DFT results

r2SCAN run on amorphous In-Ga-O with In:Ga = 3:1, O atom (bonded to 2 In and 1 Ga; 2.93 Å from the defect) at an O vacancy holding one H (charge -1; as H on metal; the missing O was bonded to 2 In and 2 Ga; nearest metals Ga at 2.0 Å, In at 2.2 Å, In at 2.4 Å, Ga at 2.5 Å and Ga at 3.3 Å) (remark: such values missed their lab check; a learned potential made the glass; it may ionize in a larger cell; metals trap two of the electrons, and in HSE06 such forms are almost never as stable as charge +1; includes a lasting rearrangement of the glass) finished: oxygen-17 quadrupolar coupling C_Q = 5.94 MHz, EFG asymmetry parameter η = 0.17
transition-state theory on optB88-vdW//r2SCAN+rVV10 run on methylated amorphous SiO2 (a model of SiOCH), with 2.8 Si-CH3 and 1.4 OH per nm², HfCl4 adsorbed on a full inhibitor layer of (dimethylamino)trimethylsilane (bound by SiMe3(NMe2) + H* → SiC3H9* + C2H7N; 0.7 per nm²), 1.45 nm² cell (remark: not checked against measurements; one patch of a glass that a learned potential made; the slab may have a lower form; with estimated vibrations) finished: log10[k_des,mol (s⁻¹)] at 150 °C = 10.4, log10[k_des,mol (s⁻¹)] at 250 °C = 11.6, log10[k_des,mol (s⁻¹)] at 350 °C = 12.4
ωB97X-D3(BJ) run on gaseous VBr4, name: vanadium tetrabromide finished: zero point energy (ZPE) = 0.115 eV, lowest vibrational frequency in the harmonic approximation = 52 cm-1, largest harmonic wavenumber = 426 cm-1
ωB97M-V//ωB97X-D3(BJ) run on gaseous SiClBr2I, name: dibromochloroiodosilane (remark: not checked against measurements) finished: EA_v = 0.12 eV, adiabatic electron affinity EA_ad = 1.39 eV, vertical detachment energy of the anion = 2.82 eV
r2SCAN run on low-density a-InGaZnO4 (ρ = 5.24 g/cm³), O atom (bonded to 1 In, 1 Ga and 1 Zn; 3.12 Å from the defect) at an O vacancy holding one H (charge +1; as H on metal; the missing O was bonded to 2 Ga and 1 Zn; nearest metals Ga at 1.8 Å, Ga at 1.9 Å, Zn at 2.6 Å, Zn at 3.0 Å and Zn at 3.2 Å) (remark: such values missed their lab check; a learned potential made the glass) finished: oxygen-17 quadrupolar coupling C_Q = 5.22 MHz, EFG asymmetry parameter η = 0.16
a collision-limit estimate on PBE0-D3(BJ) with Lindemann falloff run on gas-phase reaction Zn(C2H5)(dmap) → Zn(C2H5) + dmap, dmap: 1-dimethylamino-2-propoxide (remark: not checked against measurements) finished: log10 of the upper-bound first-order rate constant (s⁻¹) at 300 °C under 100 Pa of N2 = -13.9
rev-vdW-DF2//r2SCAN+rVV10 run on W (110), bare, reaction Ru(tmm)(CO)3 → C7H5O3Ru* + H* (by C-H scission; Ru(tmm)(CO)3 = tricarbonyl(trimethylenemethane)ruthenium) at a full inhibitor layer of acetylacetone (enol) (bound by Hacac → C5H7O2* + ½ H2; 2.7 per nm²), lateral cell area: 1.48 nm² (remark: not checked against measurements; the top may be a constrained point on the way into the layer) finished: transition-state energy referenced to the reactants at infinite separation = 2.43 eV, ΔETS = ETS(with inhibitor) − ETS(without inhibitor), best site on each surface = 7.43 eV
r2SCAN run on VSi2 (space group P6222), silicon vacancy defect (Va_Si) (remark: not checked against measurements) finished: activation volume of migration along the c axis = 1.6 Å³, Vineyard attempt frequency along c = 7.2 THz, modulus of the saddle-point imaginary phonon frequency for c-axis migration = 4.7 THz
r2SCAN run on amorphous In-Ga-Zn oxide (In:Ga:Zn = 1:3:6), In atom (neighbours O at 2.04, 2.09, 2.11, 2.28 and 2.45 Å; nearest metal Ga at 2.90 Å; 3.59 Å from the defect) at an O vacancy (charge +1; the missing O was bonded to 1 In, 1 Ga and 1 Zn; nearest metals Ga at 2.1 Å, In at 2.1 Å, Zn at 2.5 Å, Zn at 3.2 Å and Ga at 3.4 Å) (remark: not checked against measurements; a learned potential made the glass; this method's Ga and In couplings were 30 to 70% too small in two measured radicals; the isotropic part lacks core polarization; this form is never the stable one in HSE06) finished: Fermi contact term for ¹¹⁵In = 63.2 MHz, A_min(¹¹⁵In) (hyperfine principal value of smallest magnitude) = 62.2 MHz, ¹¹⁵In hyperfine coupling tensor principal component (intermediate in magnitude) = 62.4 MHz, A_max(¹¹⁵In) (hyperfine principal value of largest magnitude) = 64.9 MHz
HSE06 on r2SCAN geometries run on Ga2O3 in the amorphous state, Ga atom (bonded to 5 O at 1.85 to 2.15 Å), quenched sample no. 1, free of defects (remark: such values missed their lab check; a learned potential made the glass) finished: ⁷¹Ga quadrupolar coupling constant C_Q = 18.2 MHz
r2SCAN+rVV10 run on Mg-substituted ZnO in the zinc blende structure, with a Mg cation site fraction of 50%, cell and ions relaxed to zero stress, single Zn24Mg24O48 SQS cell (remark: not checked against measurements) finished: relative energy (wurtzite phase = 0) = 35.9 meV per formula unit
PBEsol on HSE06 geometries run on diamond cubic Si, chromium interstitial (Cr_i), charge +1, spin 5/2, about Td symmetry, nucleus: Si with 4 Si at 2.36 Å, 6.09 Å from the atom with the most spin, mean of 24 alike (remark: the isotropic part lacks core polarization) finished: isotropic ²⁹Si hyperfine parameter A_iso = -0.98 MHz, anisotropic ²⁹Si hyperfine constant b (A∥ = a + 2b) = -0.16 MHz